| crystal | symmetry | case | method | unoccupied surface-state position below the conduction band edge [eV] | half the trace of the surface stress tensor (tensile positive) [N/m] |
|---|---|---|---|---|---|
| LiSr$_2$Fe$_2$N$_3$(010) surface | C2/c, no. 15 | outermost layer 2 Sr, subsurface N | r2SCAN | 0.39 | 0.7 |
| B$_2$AsP(101) surface | I-42d, no. 122 | outermost layer a half layer of B, subsurface As | r2SCAN | 0.83 | 5.0 |
| wurtzite BeTe | P63mc | (10-10) surface, ending in BeTe over BeTe | r2SCAN | 0.21 | 0.1 |
| Sr$_4$AlTaO$_8$(111) surface | Cmmm, no. 65 | outermost layer a half layer of O, subsurface 2 Sr | r2SCAN | 0.64 | 1.1 |